{"compound": "C5H11NNiO7S", "space_group": "P21", "method": "r2SCAN+rVV10", "electron density of states mass [m_e]": 21, "effective density of conduction states at 300 K [per cm³]": 2.5e+21, "distance to the next conduction band of its spin [eV]": 0.03, "hole mass [m_e]": 7.5, "hole density of states mass [m_e]": 6.2, "effective density of valence states at 300 K [per cm³]": 3.9e+20}
{"compound": "Cs2RbNpCl6", "space_group": "P21/c", "method": "r2SCAN+rVV10", "electron density of states mass [m_e]": 17, "effective density of conduction states at 300 K [per cm³]": 1.8e+21, "distance to the next conduction band of its spin [eV]": 0.00, "distance to the conduction bottom of the other spin [eV]": 0.77, "hole density of states mass [m_e]": 16, "effective density of valence states at 300 K [per cm³]": 1.6e+21}